With r2SCAN meta-GGA, we obtain for the (10-12) YbCu<sub>2</sub>Al surface [#194] a surface energy σ of 1.31 J m⁻².